crystal  space group  system  method  calculated band gap Eg [eV]  expt.
Pb3Bi(PO4)3  No. 9  on the r2SCAN structure  hybrid DFT (HSE06)  5.05  -
NaLuS2  No. 166  on the r2SCAN structure  LC-ωPBE  8.07  -
KAg11V4O16  No. 61  on the r2SCAN structure  G0W0@r2SCAN  2.12  -
rock salt KF  -  -  r2SCAN+rVV10  6.92  band gap 10.7 eV (rocksalt)